DFT results

Q: What does rev-vdW-DF2 give for a two-dimensional crystal of Ga2TeSe (P63mc, hexagonal) (3L)?
A: The me* is 0.13 m₀.

Task: estimate the PBEsol result for KNaMnH6 (F-43m, cubic).
Answer: me* 2.24 m₀

Task: estimate the PBEsol result for ScPb2BiO6 (P21/c, monoclinic) (remark: doubtful).
Answer: me* 0.54 m₀

Task: estimate the HSE12s result for a two-dimensional crystal of CrSeI (P21/m, monoclinic) (number of layers: 1).
Answer: me* 0.50 m₀

Q: What does LDA give for Al4P3As (P3m1)?
A: The me* is 0.33 m₀.

Task: estimate the HLE16 result for B5P2AsBi2 (P1, triclinic).
Answer: me* 0.32 m₀

Task: estimate the mBJ result for SiCO4 (P1, triclinic).
Answer: me* 0.84 m₀

Task: estimate the r²SCAN result for InGa3P2Sb2 (C2, monoclinic).
Answer: me* 0.06 m₀